Calculated properties

With HISS, we obtain for O vacancy with added H near the amorphous SiO₂/amorphous InGaZnO₄ interface (2.2 Å into the amorphous InGaZnO4 from interface 2) (remark: one site in one model; the defect moves or rebonds away from this site; an unsure charge correction; a lower structure may be missing; the passivant doesn't stay bonded at the defect; includes a wider rearrangement of the stack; not checked against measurements) a binding energy of H relative to a free H atom (positive if bound), Fermi level at the VBM of amorphous InGaZnO₄ of 6.35 eV and a binding energy of H relative to a free H atom (positive if bound), Fermi level at midgap of amorphous InGaZnO₄ of 4.58 eV.

With r2SCAN ΔSCF, we obtain for a silver-for-silicon substitution in β-Si₃N₄ (charge -3, atom: Si with 4 N at 1.62 to 1.77 Å, 3.0 Å from the defect) (remark: such values missed their lab check; the frozen core may make Si's shifts 10 to 20% too large) a change in silicon 2p binding energy from its perfect-crystal value of -2.14 eV, an initial-state term of ΔE_B(Si 2p) (defective minus perfect crystal) of -2.10 eV and a final-state term of the Si 2p CLS (referenced to the defect-free bulk) of -0.04 eV.

With r2SCAN with semicore states, we obtain for the 108 O atoms in amorphous Ga2O3 (defect-free, quenched sample 3) (remark: such values missed their lab check; a learned potential made the glass) an average absolute nuclear quadrupole coupling constant C_Q of ¹⁷O across all sites of 5.05 MHz, a ¹⁷O QCC C_Q (mean magnitude over the 96 oxygen atoms coordinated to 3 metal centers) of 5.25 MHz and a ¹⁷O QCC C_Q (mean magnitude over the 11 oxygen atoms coordinated to 4 metal centers) of 3.26 MHz.

Calculations on the gas-phase dissociation TiOBr → TiBr + O with ωB97M-V//ωB97X-D3(BJ) (remark: not checked against measurements; unsure, as CCSD(T) disagrees) yield a BDE(0 K) of 6.91 eV.